Calculated properties

rearranged bare β-Si3N4(0001) after hydrogen adsorption to a coverage of 12.0 nm⁻², 1.50 nm² surface cell / r²SCAN+rVV10 (remark: a rebuilt layer, which a real surface needn't reach; from a provisional projection) / back-bond strength as mean ICOHP before modification, Si–N bonds that stay intact at surface Si bonding to 1 added H -8.46 eV / final-state average ICOHP of the unbroken back bonds to N of surface Si atoms having 1 added H neighbors -7.90 eV